Simulation summary

When 2H-tin disulfide (P-3m1, trigonal) (wavelength: 662) is calculated with HSE06 with independent particles, at 662 nm, the refractive index n at 662 nm from the HSE06 band structure (below the direct band gap) is 2.76 and the optical birefringence at λ = 662 nm calculated from HSE06 bands (provided ħω is below the direct bandgap) is 0.070. We ran G0W0 from r2SCAN on CsCl-type LuIr and found that its τe at 2 eV (G₀W₀) is 9.0 fs, its electron inelastic mean free path λ at 2 eV in the G0W0 approximation is 6.7 nm, its electron inelastic mean free path λ at 5 eV in the G0W0 approximation is 2.7 nm, its G0W0 quasiparticle lifetime of holes 2 eV below the Fermi level is 10.1 fs and its G0W0 hole inelastic mean free path at 2 eV is 4.1 nm. When AlRe2O6 (P42/mnm, tetragonal) is calculated with r2SCAN meta-GGA, the D_calc is 9.12 g/cm^3, the decomposition energy (negative if stable) is 24 meV per atom, the E_coh is 6.08 eV atom⁻¹ and the N(EF) is 0.10 per eV per atom. We ran HSE06 hybrid DFT on CaZr(AsO4)2 (I-4m2, tetragonal) and found that its a-axis lattice thermal conductivity at 300 K (BTE, HSE06) is 7.24 W/(m·K), its κL along b at 300 K (BTE, HSE06) is 7.24 W/(m·K), its BTE-predicted c-direction phonon thermal conductivity κph at 300 K in HSE06 is 10.79 W/(m·K), its κ-weighted median phonon MFP (HSE06, BTE, 300 K) is 28.5 nm, its average lattice thermal conductivity without isotope scattering at 300 K from the Boltzmann transport equation using HSE06 is 8.46 W/(m·K) and its Γ_4ph/Γ_total of heat-carrying modes (300 K, BTE, HSE06) is 5.9 %. We ran r2SCAN+rVV10 on (PH4)Cl·3HF (P1, triclinic) and found that its formation energy from the elements is -1.0 eV atom⁻¹. We ran a model fitted to full electron-phonon transport (PBEsol, on bands fitted to HSE06's) on Rb4Au3Cl (Im-3m, cubic) (carriers: holes) and found that its maximum p-type power factor (direction-averaged, from a model fitted to full matrix elements) is 2.8 μW/(cm K²). We ran HSE06 with spin-orbit coupling on Cs2SrCdBiAs (Pmc21) and found that its HSE06 band gap including spin-orbit coupling is 0.42 eV, its spin splitting at the top of the valence band with the HSE06 hybrid functional is 112 meV, its linear spin-splitting coefficient at the valence band maximum (HSE06) is 2.69 eV Å, its Rashba contribution to the spin texture at the valence band edge (HSE06) is 51 %, its fraction of the valence-band-edge spin texture along a single axis (HSE06) is 100 % and its HSE06 overall share of valence-band-edge spins along a single axis is 100 %. When a (0001)-oriented Au2In3 surface (P-3m1, trigonal) is calculated with r2SCAN meta-GGA, the surface energy per unit area is 0.4 J m⁻². We ran r2SCAN meta-GGA on Fe3Co2Al (P-3m1, trigonal) and found that its formation energy from the elements is -0.2 eV atom⁻¹. We ran Boltzmann equation in the hybrid HSE06 on wurtzite boron nitride (temperature: 300, grain: 20) and found that its orientationally averaged κph at T = 300 K from the BTE with HSE06 force constants is 771.00 W/(m·K), its LTC in the most thermally resistive direction at 300 K from the phonon Boltzmann equation at the HSE06 level is 726.34 W/(m·K), its max/min LTC anisotropy at 300 K (DFT-HSE06 + BTE) is 1.09, its HSE06 mean relative line width of the phonon modes at 300 K from the Peierls-Boltzmann equation is 0.04 %, its off-diagonal fraction κOD/κL at 300 K from phonon Boltzmann transport at the HSE06 level is 0.02 % and its average lattice thermal conductivity at 300 K for a grain size of 20 nm (HSE06) is 62.0 W/(m·K). Experiment gives BN (phase not stated) a thermal conductivity of 60 W/(m K) (ceramic, 298 to 373 K). We ran r2SCANh on α-hafnium tungstate and found that its high-frequency dielectric constant ε∞ is 3.18, its wavenumber of the lowest optical phonon at the Γ point is 39 cm⁻¹ and its highest phonon frequency at Γ with the non-analytical term correction is 1059 cm⁻¹. When a (0001)-oriented CdS2 surface (P63/mmc, hexagonal) is calculated with r2SCAN+D4, the VBM depth below vacuum is 5.3 eV. When FeBe7GaB (R-3m) is calculated with DFT (PBEsol), the calculated band gap Eg is 0.0 eV. We ran phonons at Γ and the response to a field (r2SCAN) on demicheleite-(I) (BiSI) (Pnma) (temperature: 900, bands: hse06, carriers: electrons, doping: 19) and found that its static dielectric constant used in AMSET is 42.7 and its effective polar-mode energy Epo is 13 meV. We ran AMSET (r2SCAN's bands fitted to HSE06's, with spin-orbit coupling) on ZnNiO3 (R-3, rhombohedral) (temperature: 600, bands: hse06, carriers: electrons, doping: 21) and found that its electron mobility at 600 K (AMSET) is 3 cm²/Vs, its AMSET-calculated n-type mobility at 600 K along the axis with the second-highest mobility is 2 cm²/Vs, its Fröhlich scattering fraction for electrons in the impurity-free crystal at 600 K is 90 %, its polar optical phonon scattering rate of electrons in the pure crystal at 600 K is 180.1 per ps, its n-type mobility μ from AMSET (10²¹ carriers/cm³, 600 K) is 6 cm²/Vs and its electrical conductivity from AMSET at an electron concentration of 10²¹ cm⁻³ and 600 K is 888 S/cm. We ran r2SCAN meta-GGA on TaRe2Mn (Fm-3m, cubic) and found that its average volume per atom is 15 Å³/atom.